With r2SCAN+rVV10, we obtain for Co<sub>6</sub>VGe<sub>6</sub> [P6/mmm] an average DOS within approximately ±0.4 eV of the Fermi level of 0.664 states/eV per atom, a spin polarization near the Fermi level of -41.96 % and a largest local spin magnetic moment μ<sub>spin</sub> of 2.167 μB.
With DFT (PBEsol), we obtain for Zn3Ga2Se6 [R3] (-2% biaxial strain in the (10-10) plane) a conduction-band effective mass of 0.14 mₑ.
With PBEsol+DMFT, we obtain for Pt<sub>6</sub>MnCr [P4/mmm] ((110) plane strained biaxially by -2%) a largest lasting magnetic moment of any d shell in the paramagnetic regime of 3.930 μB and an instantaneous d-shell moment (maximum over sites) of 4.039 μB.
Calculations on Cu9AuSn2 [P4/mmm] (on the lattice of Pd9AuSn2) with DFT (PBEsol) yield an average DOS within approximately ±0.4 eV of the Fermi level of 0.338 states/eV per atom.
Calculations on RbPbCl3 [R-3] with hybrid DFT (HSE06) yield a formation energy per atom of -1.6 eV per atom.
With r2SCAN+D4, we obtain for Cu2ZnSi2 [C2/m] (-2% biaxial strain in the (001) plane) an average DOS within approximately ±0.2 eV of the Fermi level of 0.262 states/eV per atom.
Calculations on CuFeSbAsO<sub>6</sub> [R3] with r2SCAN-L yield a magnetic moment per atom of 0.3 μB per atom.
With GW (G0W0@r2SCAN), we obtain for MoSr<sub>3</sub>O<sub>6</sub> [C2/m] a calculated band-gap energy of 3.9 eV.
Calculations on Sn<sub>2</sub>SbTe<sub>2</sub>Se [Pm] with r2SCAN+rVV10 yield an average DOS within approximately ±0.4 eV of the Fermi level of 0.213 states/eV per atom.
Calculations on VTi<sub>2</sub>HfO<sub>8</sub> [C222] ((100) plane strained biaxially by -0.8%) with DFT (r2SCAN) yield a largest local spin magnetic moment μ<sub>spin</sub> of 0.935 μB, an energy relative to the unstrained structure of 1.142 meV atom⁻¹ and a ⟨σ<sub>∥</sub>⟩ (tension positive) of -1.730 GPa.
Calculations on Sn<sub>2</sub>Rh [Cmce] ([100] axis strained by +2%, remaining dimensions unchanged) with DFT (r2SCAN) (remark: doubtful: the average over energy may be far from the value at the Fermi level itself, and can even change the other way) yield an average DOS within approximately ±0.4 eV of the Fermi level of 0.355 states/eV per atom.
Calculations on Cu<sub>2</sub>Pd<sub>8</sub>Fe [C2/m] with DFT (PBEsol) (remark: without LO-TO splitting) yield a top zone-centre optical mode of 223 cm⁻¹.
With evGW@r2SCAN, we obtain for PtTi<sub>3</sub>S<sub>8</sub> [R-3m] (+4.5% (0001) biaxial strain, out-of-plane dimension fixed) a calculated lowest direct band-gap energy E<sub>dir</sub> of 1.792 eV.
With PET-OMAD-S (machine-learned potential), we obtain for CdRh<sub>6</sub>Ir [P4/mmm] (lattice fixed to that of IrRh<sub>6</sub>Zn) a bulk elastic modulus of 311 GPa.
With DFT (PBEsol), we obtain for BaGeS<sub>2</sub>O<sub>8</sub> [R-3m] a volume of 13 Å³ per atom.
Calculations on FeRh4AuGa2 [P4/mmm] (-1.5% biaxial strain in the (001) plane) with DFT (LDA) yield a magnetic moment per atom of 0.5 μB per atom.